## Ga₂MgSc₃ [P4/mmm, No. 123]
GAM results
theoretical bandgap: 0.00 eV

## CoMn2Ni [P4/mmm], on the lattice of CoPt2Ni
DFT (PBEsol) results
magnetic moment per atom: 2.17 μB/atom